DFT results

r2SCAN gives Ta migration by the interstitial mechanism in TiSi2 in Fddd (axes a < b < c) (remark: not checked against measurements) an energy of the true interstitial above the lowest form, where it takes a host atom's site of 0.51 eV.
RPBE on r2SCAN geometries gives Sb migration by the interstitial mechanism in Ta4N5 in I4/m (remark: not checked against measurements; a lower, disordered structure isn't counted) an energy of the true interstitial above the lowest form, where it takes a host atom's site of 0.82 eV.
optB86b-vdW on r2SCAN geometries predicts that W diffusing interstitially in MoP in #187 (remark: not checked against measurements) has an energy of the true interstitial above the lowest form, where it takes a host atom's site of 0.22 eV.